First-principles data

Mo native oxide, modeled as a-MoO₃ with 4.1 OH/nm², reaction O-[C4H12NSi]* + HfCl4 → O-HfCl3* + [C4H12NSi]Cl at a full inhibitor layer of bis(dimethylamino)dimethylsilane (bound by SiMe2(NMe2)2 + H* → SiC4H12N* + C2H7N; 2.0 per nm²), supercell area 1.46 nm², p_gas = 10 Pa | transition-state theory on HSE06-D3(BJ)//r2SCAN+rVV10 (remark: not checked against measurements; an unconfirmed saddle; one patch of a glass that a learned potential made; with estimated vibrations) | log10 of the rate constant of the reaction from the adsorbed state in s⁻¹ (250 °C): 1.8
amorphous Ta₂O₅ with 4.7 OH per nm², carrying the product of O-H* + MoOCl₄ → O-MoOCl₃* + HCl, reaction MoOCl3* + H2 → MoHCl3(OH)*, supercell area 1.27 nm², p_gas = 10 Pa | transition-state theory on ωB97M-V//r2SCAN+rVV10 (remark: not checked against measurements; one patch of a glass that a learned potential made; the precursor's own reaction is doubtful; the slab has a lower form; with estimated vibrations) | log10 of the rate constant of the reaction from the adsorbed state in s⁻¹ (250 °C): -9.6
bare Ru(0001), reaction [C9H15N2]* + Ru(EtCp)2 → EtCp* + [C9H15N2]Ru(EtCp)* (Ru(EtCp)2 = bis(ethylcyclopentadienyl)ruthenium) at a full inhibitor layer of 1,3-diisopropylimidazol-2-ylidene (bound by IiPr → C9H15N2* + ½ H2; 1.9 per nm²), 1.57 nm² cell, gas at 10 Pa | transition-state theory on rev-vdW-DF2//r2SCAN+rVV10 (remark: not checked against measurements; from a constrained structure, not a true saddle; with estimated vibrations) | log10 of the rate constant of the reaction from the adsorbed state in s⁻¹ (250 °C): -45.2
bare TiN(100) surface, reaction Mo(CO)6 → Mo(CO)5* + CO* at a full inhibitor layer of butyltrihydroxysilane (bound by Si(nBu)(OH)3 → SiC4H11O3* + ½ H2; 5.6 per nm²), less one molecule per cell,, supercell area 1.78 nm², p_gas = 10 Pa | transition-state theory on rev-vdW-DF2//r2SCAN+rVV10 (remark: not checked against measurements; a surface atom is drawn up, over an unknown barrier; from a constrained structure, not a true saddle; its electronic state is in doubt; with estimated vibrations) | log10 of the rate constant of the reaction from the adsorbed state in s⁻¹ (250 °C): -52.5
bare molybdenum(110), reaction Mo(CO)6 → Mo(CO)5* + CO* at a full inhibitor layer of trimethylamine (bound by NMe3 → C3H8N* + ½ H2; 3.3 per nm²), supercell area 1.54 nm², p_gas = 10 Pa | transition-state theory on rev-vdW-DF2//r2SCAN+rVV10 (remark: not checked against measurements; from a constrained structure, not a true saddle; the rate leaves out the wait in a deeper state, so may be far too fast; the top may be a constrained point on the way into the layer; the top may be too high; with estimated vibrations) | log10 of the rate constant of the reaction from the adsorbed state in s⁻¹ (250 °C): 7.2 | log10 of the reverse rate constant in s⁻¹ (250 °C): -6.3 | log10 of the reaction probability per collision (250 °C): -6.1
amorphous HfO₂ film surface with an areal OH density of 6.7/nm², reaction O-H* + HfCpCl3 → O-HfCl3* + CpH (HfCpCl3 = trichloro(cyclopentadienyl)hafnium) at a full inhibitor layer of acetylacetone (enol) (bound by Hacac + OH* → C5H7O2* + H2O; 3.3 per nm²), supercell area 1.19 nm², p_gas = 10 Pa | transition-state theory on rev-vdW-DF2//r2SCAN+rVV10 (remark: not checked against measurements; a surface atom is drawn up, over an unknown barrier; an unconfirmed saddle; one patch of a glass that a learned potential made; with estimated vibrations) | log10 of the rate constant of the reaction from the adsorbed state in s⁻¹ (250 °C): -8.5
a-Si₃N₄ with an areal density of 4.3 per nm² for NH₂ and 4.3 per nm² for NH, reaction N-H* + MoCp2H2 → N-MoH2(C5H5)* + CpH (MoCp2H2 = bis(cyclopentadienyl)dihydridomolybdenum) at a full inhibitor layer of acetic acid (bound by AcOH + NH2* → C2H3O2* + NH3; 4.3 per nm²), less one molecule per cell,, supercell area 1.16 nm², p_gas = 10 Pa | transition-state theory on rev-vdW-DF2//r2SCAN+rVV10 (remark: not checked against measurements; its edge-sharing tetrahedra may be unusually reactive; one patch of a glass that a learned potential made; the slab has a lower form; with estimated vibrations) | log10 of the rate constant of the reaction from the adsorbed state in s⁻¹ (250 °C): -20.8
bare tungsten(110), reaction HfCp(NMe2)3 → C11H22HfN3* + H* (by C-H scission; HfCp(NMe2)3 = (cyclopentadienyl)tris(dimethylamido)hafnium) at a full inhibitor layer of butyltrihydroxysilane (bound by Si(nBu)(OH)3 → SiC4H11O3* + ½ H2; 5.4 per nm²), less one molecule per cell,, supercell area 1.48 nm², p_gas = 10 Pa | transition-state theory on optB88-vdW//r2SCAN+rVV10 (remark: not checked against measurements; from a constrained structure, not a true saddle; the reference layer relaxed to a lower form; with estimated vibrations) | log10 of the rate constant of the reaction from the adsorbed state in s⁻¹ (250 °C): -51.1
hydroxylated m-ZrO₂(-111) with 4.5 × 10¹⁴ bridging OH/cm², reaction MoCl5 → MoCl4* + Cl* at a full inhibitor layer of acetylacetone (enol) (bound by Hacac + OH* → C5H7O2* + H2O; 3.0 per nm²), supercell area 1.33 nm², p_gas = 10 Pa | transition-state theory on rev-vdW-DF2//r2SCAN+rVV10 (remark: not checked against measurements; from a constrained structure, not a true saddle; the adsorbed precursor is ionized, so this holds only at about one per cell; the inhibitors move aside, over an unknown barrier; the top may be a constrained point on the way into the layer; with estimated vibrations) | log10 of the rate constant of the reaction from the adsorbed state in s⁻¹ (400 °C): -1.3
a-Si₂N₂O with mixed termination (1.7 NH₂ + 3.4 OH + 3.4 NH per nm²), reaction O-[C3H9Si]* + Hf(NMe2)4 → O-Hf(NMe2)3* + [C3H9Si]NMe2 (Hf(NMe2)4 = tetrakis(dimethylamido)hafnium) at a full inhibitor layer of (dimethylamino)trimethylsilane (bound by SiMe3(NMe2) + H* → SiC3H9* + C2H7N; 2.5 per nm²), less one molecule per cell,, supercell area 1.18 nm², p_gas = 10 Pa | transition-state theory on ωB97M-V//r2SCAN+rVV10 (remark: not checked against measurements; from a constrained structure, not a true saddle; its edge-sharing tetrahedra may be unusually reactive; one patch of a glass that a learned potential made; the slab has a lower form; with estimated vibrations) | log10 of the rate constant of the reaction from the adsorbed state in s⁻¹ (250 °C): -14.4
hydroxylated rutile SnO₂(110) (4.7 terminal and 4.7 bridging OH per nm²), reaction O-H* + MoOCl4 → O-MoCl4(OH)*, supercell area 1.29 nm², p_gas = 10 Pa | transition-state theory on rev-vdW-DF2//r2SCAN+rVV10 (remark: this method missed its lab check on sticking probabilities; a lower, reacted state exists; includes a surface proton's move; other bonds change too; sensitive to the slab's thickness; the saddle may be that of another motion; with estimated vibrations) | log10 of the rate constant of the reaction from the adsorbed state in s⁻¹ (250 °C): 5.6
OH-terminated disordered RuO₂ layer on Ru(0001) at 3.8 OH/nm², modelling native ruthenium oxide, reaction Mo(NtBu)2(NMe2)2 → C12H29MoN4* + H* (by C-H scission; Mo(NtBu)2(NMe2)2 = bis(tert-butylimido)bis(dimethylamido)molybdenum), supercell area 1.57 nm², p_gas = 10 Pa | transition-state theory on optB88-vdW//r2SCAN+rVV10 (remark: r2SCAN+rVV10 missed its lab check on sticking probabilities; includes a change of the surface's moments; its electronic state is in doubt; one patch of a glass that a learned potential made; with estimated vibrations) | log10 of the rate constant of the reaction from the adsorbed state in s⁻¹ (250 °C): 2.8
amorphous WO3 with 4.1 OH per nm² (a model of tungsten's native oxide), carrying the product of Mo(PhEt)2 → Mo(PhEt)* + PhEt, reaction Mo(PhEt)* + H2 → MoH(PhEt·H)*, supercell area 1.46 nm², p_gas = 10 Pa | transition-state theory on HSE06-D3(BJ)//r2SCAN+rVV10 (remark: not checked against measurements; a higher saddle may lie on the way; a lower path may exist; one patch of a glass that a learned potential made; the precursor's own reaction is doubtful; with estimated vibrations) | log10 of the rate constant of the reaction from the adsorbed state in s⁻¹ (250 °C): 4.9
hydroxyl-covered wurtzite ZnO(0001) (bridging OH coverage 5.6 nm⁻²), reaction MoCl5 → MoCl4* + Cl* at a full inhibitor layer of (dimethylamino)trimethylsilane (bound by SiMe3(NMe2) + H* → SiC3H9* + C2H7N; 2.8 per nm²), supercell area 1.44 nm², p_gas = 10 Pa | transition-state theory on HSE06-D3(BJ)//r2SCAN+rVV10 (remark: not checked against measurements; from a constrained structure, not a true saddle; its electronic state is in doubt; the polar slab has an unscreened field; the top may be a constrained point on the way into the layer; with estimated vibrations) | log10 of the rate constant of the reaction from the adsorbed state in s⁻¹ (400 °C): 7.4
amorphous SiO2 with 4.1 OH per nm², reaction O-H* + RuCpEt(CO)2 → O-RuEt(CO)2* + CpH (RuCpEt(CO)2 = dicarbonyl(cyclopentadienyl)(ethyl)ruthenium) at a full inhibitor layer of bis(dimethylamino)dimethylsilane (bound by SiMe2(NMe2)2 + H* → SiC4H12N* + C2H7N; 2.1 per nm²), less one molecule per cell,, 1.45 nm² cell, gas at 10 Pa | transition-state theory on ωB97M-V//r2SCAN+rVV10 (remark: not checked against measurements; one patch of a glass that a learned potential made; the reference layer relaxed to a lower form; the slab has a lower form; with estimated vibrations) | log10 of the rate constant of the reaction from the adsorbed state in s⁻¹ (250 °C): -8.8
bare copper(111), reaction Al(iBu)3 → Al(iBu)2* + iBu* (Al(iBu)3 = triisobutylaluminium) at a full inhibitor layer of aniline (bound by aniline → C6H6N* + ½ H2; 5.4 per nm²), less one molecule per cell,, supercell area 1.48 nm², p_gas = 10 Pa | transition-state theory on optB88-vdW//r2SCAN+rVV10 (remark: not checked against measurements; a surface atom is drawn up, over an unknown barrier; from a constrained structure, not a true saddle; with estimated vibrations) | log10 of the rate constant of the reaction from the adsorbed state in s⁻¹ (250 °C): -7.3
clean NiSi(010) (Pnma setting, b the shortest axis), reaction [C4H9S]* + Ru(tmm)(CO)3 → [C4H9S]Ru(tmm)(CO)2* + CO (Ru(tmm)(CO)3 = tricarbonyl(trimethylenemethane)ruthenium) at a full inhibitor layer of butanethiol (bound by BuSH → C4H9S* + H*; 4.4 per nm²), less one molecule per cell,, supercell area 1.13 nm², p_gas = 10 Pa | transition-state theory on optB88-vdW//r2SCAN+rVV10 (remark: not checked against measurements; a spectator ligand has slipped on or left its metal; from a constrained structure, not a true saddle; the products lie above the transition state; the reference layer relaxed to a lower form; the slab has a lower form; with estimated vibrations) | log10 of the rate constant of the reaction from the adsorbed state in s⁻¹ (250 °C): -10.4
OH-covered Cu₂O(100) (5.6 bridging OH per nm²), a model for native Cu oxide, reaction Si(nPr)(OMe)3 → Si(nPr)(OMe)2* + OMe* (with one of the surface's OH pulled off it and onto the Si in the product's settled form, so that the unit has no bond to the surface; Si(nPr)(OMe)3 = trimethoxy(propyl)silane), supercell area 1.43 nm², p_gas = 10 Pa | transition-state theory on HSE06-D3(BJ)//r2SCAN+rVV10 (remark: r2SCAN+rVV10 missed its lab check on sticking probabilities; a lower path may exist; with estimated vibrations) | log10 of the rate constant of the reaction from the adsorbed state in s⁻¹ (250 °C): -1.6
amorphous Al₂O₃ film surface with an areal OH density of 7.2/nm², reaction O-[C3H9Si]* + ZnEt2 → O-ZnEt* + [C3H9Si]Et (ZnEt2 = diethylzinc) at a full inhibitor layer of (dimethylamino)trimethylsilane (bound by SiMe3(NMe2) + H* → SiC3H9* + C2H7N; 2.7 per nm²), supercell area 1.11 nm², p_gas = 10 Pa | transition-state theory on optB88-vdW//r2SCAN+rVV10 (remark: not checked against measurements; one patch of a glass that a learned potential made; the slab has a lower form; with estimated vibrations) | log10 of the rate constant of the reaction from the adsorbed state in s⁻¹ (250 °C): -7.9
H–Si(110) (every top-layer Si singly H-terminated), reaction Si-H* + HfCl4 → Si-HfCl3* + HCl, supercell area 1.25 nm², p_gas = 10 Pa | transition-state theory on HSE06-D3(BJ)//r2SCAN+rVV10 (remark: r2SCAN+rVV10 missed its lab check on sticking probabilities; with estimated vibrations) | log10 of the rate constant of the reaction from the adsorbed state in s⁻¹ (250 °C): -7.1
bare platinum(111), reaction Hf(OiPr)4 → Hf(OiPr)3* + OiPr* (Hf(OiPr)4 = tetraisopropoxohafnium), supercell area 1.67 nm², p_gas = 10 Pa | transition-state theory on rev-vdW-DF2//r2SCAN+rVV10 (remark: this method missed its lab check on sticking probabilities; its electronic state is in doubt; the saddle may be that of another motion; with estimated vibrations) | log10 of the rate constant of the reaction from the adsorbed state in s⁻¹ (250 °C): 7.4